Q: What does transition-state theory on PBEsol with r²SCAN+rVV10's prefactor give for a single Mo adatom on two layers of pseudomorphic W on Mo(110) (remark: not checked against measurements; the added element's arrangement is assumed)?
A: The per-path rate constant for hopping in the lowest-barrier direction at 25 °C is 0.056 s⁻¹, the per-path rate constant for hopping in the lowest-barrier direction at 100 °C is 30 s⁻¹, the per-path rate constant for hopping in the lowest-barrier direction at 250 °C is 37000 s⁻¹ and the per-path rate constant for hopping in the lowest-barrier direction at 400 °C is 2e+06 s⁻¹.